First-principles data

DFT-r2SCAN predicts that Ti₂CaSrO₆ [#63] has a B0 of 189 GPa.

DFT-r2SCAN predicts that nickel tantalate [#136] has a B0 of 210 GPa.

DFT-r2SCAN predicts that Hf₂SrH₆ [#129] has a B0 of 89 GPa.

DFT-r2SCAN gives Al₂Fe₃Sc [#12] a B0 of 101 GPa.

r2SCAN+rVV10 gives Tl₂PoTe₃ [#164] a B0 of 28 GPa.

r2SCAN+U predicts that Tc₂WO₆ [#136] (spin-unpolarized) has a B0 of 294 GPa.

r2SCAN+U predicts that Mn₃ZnO₄ [#25] has a B0 of 126 GPa.

DFT-r2SCAN gives V₂Rh₃O₁₀ [#136] a B0 of 252 GPa.

DFT-PBEsol predicts that PtCr [#123] has a B0 of 248 GPa.

r2SCAN+U predicts that LiNbO3-type manganese metastannate has a B0 of 180 GPa. In the lab, MnSnO3 (perovskite structure, Pnma) shows a bulk modulus of 196 GPa (powder, isothermal, zero-pressure value from 7-20 GPa data, derivative assumed 4, static compression).

DFT-r2SCAN predicts that Cr₃Hf₃Si₃H₂ [#59] has a B0 of 141 GPa.

DFT-r2SCAN predicts that AlPO4 [P-1] has a B0 of 51 GPa. In the lab, AlPO4 (berlinite, P3121) shows a bulk modulus of 36 GPa (single crystal, isothermal, K' assumed 4, diamond anvil cell XRD).